Calculated properties

amorphous HfO2 on amorphous In2O3, added Al atom (bonded to 5 O at 1.84 to 1.91 Å; 0.3 Å into the amorphous In2O3 from the interface) at Al on In's site with added H (charge +1; 1.0 Å into the amorphous HfO2 from the interface) in a stack by HSE06 hybrid DFT (remark: one small model of the interface) → ground-state intrinsic atomic orbital (IAO) charge on the aluminum atom 1.22 e
clean (100) surface of MgO, C atom (bonded to 3 H and C; one of 3 alike) of intact adsorbed GaEt3, adsorption density 0.71 nm⁻² by r2SCAN ΔSCF on r2SCAN+rVV10 geometries (remark: not checked against measurements) → ΔBE(C 1s) vs. C bonded to 3 H and C in GaEt3(g) -1.20 eV, initial-state part of the C 1s shift (relative to C bonded to 3 H and C in gaseous GaEt3) -0.36 eV, screening contribution to the C 1s CLS vs. C bonded to 3 H and C in gas-phase triethylgallium -0.84 eV
HCO adsorbed on Ru(10-15) precovered with 1.8 PhEt per nm², 1.69 nm² cell, PhEt: ethylbenzene by rev-vdW-DF2 (remark: this method missed its lab check on clean surfaces; the clean surface's cell may differ in width) → shift in adsorption energy vs. the clean surface (positive if weaker) 0.19 eV
OH/H-terminated Si(100)-(2×1) (one of each per dimer, all OH on the same side of the dimer row), band of the Si-O stretch of O bonded to Mo and Si (mixed with the Mo-O stretch of O bonded to Mo and Si; one mode per cell) at the reacting site after the step O-H* + MoO2Cl2 → O-MoO2Cl* + HCl, 1.2 nm² supercell by rev-vdW-DF2 (remark: not checked against measurements; the product may have lower forms) → IR intensity per cell with the field normal to the surface 120 km/mol
argutite (GeO2), Sb_Ge-V_Ge complex, charge -2, spin 1/2, about C1 symmetry, nucleus: Ge with 6 O at 1.87 to 1.94 Å, 3.27 Å from the atom with the most spin by DD-PBE0 on HSE06 geometries (remark: the isotropic part lacks core polarization) → isotropic component of the germanium-73 hyperfine tensor 1.42 MHz, ⁷³Ge anisotropic hf coupling A_aniso (A∥ = A_iso + 2A_aniso) -0.08 MHz
Rh(acac)(CO)2 coadsorbed with preadsorbed O (7.9 per nm²) on Rh(211), 1.78 nm² cell, acac: acetylacetonate by rev-vdW-DF2 (remark: this method missed its lab check on clean surfaces; the surface itself rearranges) → ΔE_ads (negative for stable adsorption) -1.56 eV
luzonite AlGa3As4, point defect Ca_Al, chemically ordered alloy by HSE06 hybrid DFT (remark: not converged with the cell's size; not checked against measurements) → E(0/-1) - E_VBM 0.20 eV, E_CBM - E(0/-1) 1.47 eV
gaseous SiClBr3, name: tribromochlorosilane by G0W0@ωB97X-D3(BJ)//ωB97X-D3(BJ) (remark: not checked against measurements) → EB of occupied level 8 (numbered from the HOMO, degenerate levels grouped) 24.7 eV, EB of occupied level 9 (numbered from the HOMO, degenerate levels grouped) 25.2 eV, EB of occupied level 10 (numbered from the HOMO, degenerate levels grouped) 26.5 eV
AlN(0001), with three F for every four top Al atoms, C atom (bonded to N and Al of the surface) of reacted CF2 (split into C (on Al and N) and 2 × F (on Al)), coverage 1.00 per nm² by r2SCAN on r2SCAN+rVV10 geometries (remark: the slab has an unscreened polarization field; other products may be lower; less sure, as electrons probably drifted into a level that the hole pulls down) → Q_Bader of C (final state, incl. core-hole charge) -0.02 e, screening electrons gained by the adsorbate with the core hole (Bader count, which overstates charge transfer) 1.69
Ti2CN in I41/amd, #141, O at a vacancy trap on the C sublattice, O neighboring 6 Ti, after a single N hop from its own site to one normally held by C by r2SCAN+rVV10 on rescaled r2SCAN geometries (remark: not checked against measurements; the lowest interstitial has a host atom off its site, which may take a high barrier to reach; in the undisturbed crystal it would dissolve less, bind to vacancies much more strongly and perhaps move faster; the lone vacancy reconstructs, with one N atom moved from its own site to a site of C) → vacancy trapping energy of interstitial oxygen neglecting zero-point energy (positive when trapping is favorable) 5.76 eV, zero-point-corrected vacancy binding energy E_bind of interstitial O (ZPE from r2SCAN, positive when binding is favorable) 5.77 eV
Ti atom inserted into amorphous Ir45Ta55, largest-void insertion with ionic relaxation, mean of the per-site values by RPBE on r2SCAN geometries (remark: the same calculation in r2SCAN missed its lab check; a learned potential made the glass; single hops understate the barrier to diffusion) → smallest single-jump activation barrier 1.42 eV
amorphous In-Ga-O with In:Ga = 1:5, O atom (bonded to 1 In and 2 Ga; to 3 Ga without the defect; 2.58 Å from the defect) at an O vacancy (charge +2; the missing O was bonded to 1 In and 2 Ga; nearest metals Ga at 2.1 Å, Ga at 2.4 Å, In at 2.5 Å, Ga at 3.6 Å and Ga at 3.6 Å) by r2SCAN meta-GGA (remark: not checked against measurements; a learned potential made the glass; includes a lasting rearrangement of the glass; without the cell's charged background, about 0.2 eV higher per unit of positive charge; with the core hole its sign may differ) → O 1s XPS binding energy shift (initial-state approximation) referenced to the mean of all O sites in the defect-free film 0.36 eV, ΔEB(O 1s, initial state) with respect to the same site in the defect-free cell 0.15 eV
clean (110)-oriented InP surface, reaction Ga(C2H5)3(g) → Ga(C2H5)2* + C2H5* (dissociative adsorption; Ga(C2H5)2 goes to the P atom and C2H5 to the In atom) at two top atoms that face each other across a trough (bare In and bare P), surface cell area 1.47 nm² by ωB97M-V//r2SCAN+rVV10 (remark: not checked against measurements) → E_ads before reaction (negative = bound) -1.52 eV, reaction energy from separated reactants to product -1.48 eV
SiCl4 adsorbed on Si-terminated tetragonal MoSi2(112) precovered with 3.6 (Cp) per nm², 1.65 nm² surface supercell by RPBE//rev-vdW-DF2 (remark: the same calculation in rev-vdW-DF2 missed its lab check on clean surfaces; the search may have missed a lower arrangement of the layer; the clean surface's cell may differ in width) → shift in adsorption energy vs. the clean surface (positive if weaker) 0.02 eV
silanol-terminated SiO2(101) in the α-cristobalite structure, αOH = 4.9 OH/nm² (single silanols only), reaction O-SiH2Me* + O3 → O-SiHMe(OOOH)* (oxidant's insertion; following O-H* + SiH3Me → O-SiH2Me* + H2; the grafted Si is bonded to one O of the surface), surface cell area 1.63 nm² by rev-vdW-DF2//r2SCAN+rVV10 (remark: not checked against measurements; its electronic state is in doubt; one determinant describes ozone poorly) → activation energy from the adsorbed state 0.17 eV, transition state energy with respect to the isolated reactants -0.13 eV, reverse activation barrier Ea(rev) 3.16 eV, energetic span δE, max(Ej − Ei) with state j after state i 0.17 eV
ZrHfO4 in Pc, #7, point defect S_O, 2Hf+2Zr-coordinated O site (mean 2.19 Å), net spin polarization 1 μB in the +5 charge state and 0 μB in the +4 charge state, +4 state taken in its metastable configuration by HISS (remark: it has rearranged away from the named sites; one charge is never the lowest (negative U); an unsure charge correction; a lower structure may be missing; such values missed their lab check) → ΔE_rel at q = +5, initial geometry q = +4 1.73 eV, ΔE_rel at q = +4, initial geometry q = +5 2.47 eV